| Compound | Symmetry | Case | Functional | Remark | Result |
|---|---|---|---|---|---|
| hexagonal lanthanum sesquioxide | No. 164 | Y on the La site, in its lowest form at each charge | HSEsol | not checked against measurements | ΔV$_{rel}$ (q = +1, E$_F$ = E$_V$) -3.4 Å^3; ΔV$_{rel}$ (q = +1, E$_F$ = E$_C$) -3.2 Å^3 |
| monoclinic HfO2 | P21/c | N on O's site next to a vacancy of O, in the lowest form on its migration path | DFT (PBEsol) | a rival form or path lies close; not checked against measurements | ΔV$_{rel}$ (q = +1, E$_F$ = E$_V$) 0.4 Å^3; ΔV$_{rel}$ (q = +1, E$_F$ = E$_C$) 1.9 Å^3 |
| β-gallium sesquioxide | No. 12 | Se on the O site, in its lowest form at each charge | r2SCAN meta-GGA | not checked against measurements | relaxation volume of the defect with charge 0 15.5 Å^3; formation energy sensitivity to equibiaxial tensile strain in the (001) plane for the defect with charge 0, ∂E$_{form}$/∂ε -169 meV/%; strain derivative of the defect formation energy under uniaxial tension along [100], charge state 0 -20 meV/% |
| Si | P63/mmc | Ti on Si's site at the I3 (T2) stacking fault on (0001), charge 0 | r2SCAN (VASP) | - | V$_{rel}$ (far from the fault) 9.1 Å^3 |
| wurtzite AlN | P63mc | Li on Al's site next to Ti on Al's site, in its lowest form at each charge | r2SCAN meta-GGA | not checked against measurements | ΔV$_{rel}$ (q = -1, E$_F$ = E$_V$) 5.2 Å^3; ΔV$_{rel}$ (q = -1, E$_F$ = E$_C$) -1.6 Å^3; dE_f/dε_∥ ((001) biaxial strain, tension positive, charge state -1, E$_F$ = E$_{VBM}$) -279 meV/%; lowest slope of formation energy vs. tensile strain among defect orientations, uniaxial stress along [100], charge -1, Fermi level at the valence band maximum -111 meV/%; maximum strain derivative of the defect formation energy over orientations, uniaxial tension along [100], charge state -1, Fermi level at the VBM -94 meV/% |
| wolfram (W) | No. 223 | F diffusing interstitially, at the highest saddle for diffusion in three dimensions, F next to 5 W | r2SCAN meta-GGA | rough, from a coarse k-mesh | defect relaxation volume 10.4 Å^3 |
| intermetallic Al$_2$La | No. 227 | C interstitial | r2SCAN meta-GGA | - | point-defect relaxation volume from a 192-site supercell calculation 8.3 Å^3; distance from the point-defect atom to the closest aluminum atom 2.00 Å; Bader charge of the C defect atom -2.77 e |
| CsCl-type ruthenium monoaluminide | - | Mo on the Al site | r2SCAN meta-GGA | not checked against measurements | defect relaxation volume 3.2 Å^3; strain derivative of the formation energy under tensile biaxial strain in the (001) plane -47 meV/%; strain coefficient of the formation energy for uniaxial stress along [100], tension positive -16 meV/% |
| intermetallic AuAl | No. 11 | antisite Au on the Al sublattice, site of multiplicity 2 and symmetry m, lowest such form found, cell with β = 92° | r2SCAN meta-GGA | - | point-defect relaxation volume from a 96-site supercell calculation 3.2 Å^3; Bader charge on the Au antisite -0.49 e |
| NiSi | Pnma | Ti on Si's site | r2SCAN meta-GGA | - | point-defect relaxation volume from a 192-site supercell calculation 3.6 Å^3; distance from the point-defect atom to the closest nickel atom 2.36 Å; Δr(Ti), displacement of the defect atom from the site centre 0.30 Å; Bader charge of the Ti defect atom 1.45 e |
| hafnium zirconate (HfZrO$_4$) | No. 7 | Hf vacancy defect, an ordered alloy, in its lowest form at each charge | DD-r2SCAN | not checked against measurements | ΔV$_{rel}$ (q = -2, E$_F$ = E$_V$) 5.5 Å^3; ΔV$_{rel}$ (q = -2, E$_F$ = E$_C$) 1.2 Å^3; dE_f/dε_∥ ((001) biaxial strain, tension positive, charge state -2, E$_F$ = E$_{VBM}$) 18 meV/%; dE^f/dε under [100] uniaxial tension, charge state -2, E$_F$ = E$_V$ 87 meV/% |
| iridium (Ir) | - | vacancy–Ga defect pair (v$_{Ir}$–Ga$_{Ir}$), in the lowest form on its migration path | r2SCAN meta-GGA | the same calculation in PBEsol missed its lab check | defect relaxation volume -5.1 Å^3 |